Simulation summary

HSE06@PBE gives SnSi4C5 (P3m1, No. 156) (+1% uniaxial deformation along [0001]) a calculated direct gap E_g,dir of 3.478 eV.